Simulation summary

Calculations on Al substituting for Ga (site 2 of 5) in Rh3Ga5 (space group P-1) (1 in 20) with r2SCAN+rVV10 yield an electronic density of states near the Fermi level (within about 0.4 eV) of 0.262 states/eV per atom.
Calculations on rhombohedral Pt2 Sn3(11-20) (space group R-3c, #167) (slab thickness = 10.2 Å) with PBEsol yield an electronic density of states near the Fermi level (within about 0.2 eV) of 0.485 states/eV per atom.
Calculations on a Hg-for-Cd substitution (site 1 of 3) in trigonal Cd3 Se2 Te4 Zn3 (space group P3m1, #156) (site fraction 1/12) with optB88-vdW yield a computed HOMO-LUMO gap of 0.098 eV.
With r2SCAN, we obtain for monoclinic Ag1 Ba2 In2(010) (space group C2/m, #12) (slab thickness = 7.8 Å) (remark: doubtful: it includes the strain energy of another functional's geometry) a surface energy σ of 0.58 J/m2.
Calculations on a neutral Zn vacancy (7-fold site) in monoclinic Pt1 Y2 Zn5 (space group P2_1/m, #11) (vs. pure elements, 32 atoms/cell) with r2SCAN yield a defect formation energy of 1.56 eV.
Calculations on tetragonal Ac4 As3 Cd4 O4 P1 (space group I4mm, #107) with r2SCAN yield a hole effective mass (harmonic mean over directions) of 0.330 mₑ and a mixing energy relative to AcCdPO and AcCdAsO in the P4/nmm structure of 0.943 meV atom⁻¹.
With rMS-RPBEl, we obtain for tetragonal Rh1 Ti2 (space group I4/mmm, #139) an electronic density of states near the Fermi level (within about 0.4 eV) of 0.584 states/eV per atom.
Calculations on rhombohedral F6 Mg1 Pb1(11-20) (space group R-3, #148) (slab thickness = 10.6 Å) with HSE12 yield a computed minimum direct band gap of 5.265 eV.
Calculations on tetragonal Co2 Ge2 Nb1 (space group I4/mmm, #139) with r2SCAN yield a volume of 13.7 Å³/atom.
With PBEsol, we obtain for a Zr-for-Ta substitution in tetragonal Mo1 Ta1 W6 (space group P4/mmm, #123) (site fraction 1/4) an electronic density of states near the Fermi level (within about 0.4 eV) of 0.422 states/eV per atom.
With HSE06, we obtain for fluorite calcium fluoride(311) (slab thickness = 11.5 Å) a valence band maximum below the vacuum level of 8.76 eV. When CaF2 (Fm-3m) is measured, the ionisation energy is 11.96 eV (printed as work function, counted from valence band top).
With HSE06, we obtain for a Ru-for-Ir substitution in tetragonal Al1 Ir2 Ti1 (space group I4/mmm, #139) (site fraction 1/16) an electronic density of states near the Fermi level (within about 0.4 eV) of 0.173 states/eV per atom.
With r2SCAN+D3(BJ), we obtain for the (001) surface of MoAl2 (space group Cmcm) (9.2 Å film) an electronic density of states near the Fermi level (within about 0.2 eV) of 0.646 states/eV per atom.
Calculations on tetragonal Mg1 N2 Zr1(101) (space group I4_1/amd, #141) (slab thickness = 8.0 Å) with TM yield a valence band maximum below the vacuum level of 4.35 eV.
Calculations on monoclinic Ge1 P1 Te3 (space group P2_1/m, #11) with rev-vdW-DF2 yield a computed band gap of 0.00 eV.
With LDA, we obtain for tetragonal Cl2 Cs2 F4 Se1 (space group I4/m, #87) a hole effective mass (harmonic mean over directions) of 3.509 mₑ.